HSE06 gives Pt on Si's site next to Sn on Si's site in diamond cubic Si [Fd-3m] (charge -1, spin 1/2, about C1 symmetry, nucleus: Si with 1 Pt at 2.31 Å and 3 Si at 2.32 to 2.38 Å, 2.31 Å from the atom with the most spin) (remark: sensitive to the k-mesh; rough, as it's sensitive to the k-mesh; the isotropic part lacks core polarization) a principal ²⁹Si hyperfine value (smallest in size) of -64.8 MHz, a principal ²⁹Si hyperfine value (middle in size) of -66.9 MHz and a principal ²⁹Si hyperfine value (largest in size) of -110 MHz. HSE06 gives Si on C's site in 3C-SiC [F-43m] (3C polytype, charge +1, spin 1/2, about Cs symmetry, nucleus: Si with 4 Si at 2.16 to 2.24 Å, part of the defect and with the most spin) (remark: the isotropic part lacks core polarization) a principal ²⁹Si hyperfine value (smallest in size) of 43.1 MHz, a principal ²⁹Si hyperfine value (middle in size) of 43.4 MHz and a principal ²⁹Si hyperfine value (largest in size) of -85.8 MHz.